[HISS] C DB (C3≡C•, central C on a top-layer Si site) near the SiO₂/4H-SiC interface (polar faces, model 4), 0.9 Å into the 4H-SiC from interface 1, the Si face, (0001), of 4H-SiC against SiO2, total charge 0, reaction: C-H + HF → C-F + H2 (remark: one path at one site in one model; an end point may not be fully relaxed; more than one step, with one saddle converged; a lower spin state wasn't relaxed; not checked against measurements): transition state (TS) energy with the non-interacting neutral passivated defect and HF gas molecule as the reference = 4.47 eV